## orthorhombic HfSnS4 [Cmmm, No. 65], [100] axis strained uniaxially by +1.5%
GGA-PBEsol results
volume: 22.8 Å³/atom